Calculated properties

transition-state theory on r²SCAN+rVV10 run on amorphous HfO2 surface with an OH density of 6.7 nm⁻², reaction HfCl4 → HfCl3* + Cl* at a full inhibitor layer of methanethiol (bound by MeSH + OH* → CH3S* + H2O; 3.3 per nm²), at a gas pressure of 10 Pa, in a 1.19 nm² simulation cell (remark: not checked against measurements; from a constrained structure, not a true saddle; one patch of a glass that a learned potential made; the constraint may raise the top; the product can fall back, so it assumes a further step that takes 1 s; with estimated vibrations) finished: log10 of the net rate per site in s⁻¹, ignoring competing reactions (150 °C) = -0.6, log10 of the net rate per site in s⁻¹, ignoring competing reactions (250 °C) = -0.5, log10 of the net rate per site in s⁻¹, ignoring competing reactions (350 °C) = -1.9
r²SCAN+rVV10 run on TiN(111), with a full layer of O in the places of the next N, and H on one O in three, tetrakis(tert-butoxo)hafnium adsorbed, 1.62 nm² cell (remark: a lower, reacted state exists) finished: shortest distance from the molecule's Hf to the surface's O = 2.33 Å, shortest distance from the molecule's O to the surface's H = 1.48 Å, elongation of the molecule's most stretched Hf-O bond on adsorption = 5 %, net Bader charge of the adsorbed molecule = 0.12 e
HSE06-D3(BJ)//r²SCAN+rVV10 run on amorphous SiO2 with 4.1 OH·nm⁻² following the surface reaction O-H* + Ru(cymene)(chd) → O-Ru(cymene)(chd·H)*, reaction Ru(cymene)(chd·H)* + H2 → RuH(cymene)(chd·H)* + H* (with that H on an atom that held the fragment), in-plane cell area 1.45 nm² (remark: not checked against measurements; a product has no bond to the surface, and might desorb; one patch of a glass that a learned potential made; other bonds change too; the precursor's own reaction is doubtful; the slab has a lower form) finished: reaction energy (from the separated reactants to the adsorbed products) = -0.82 eV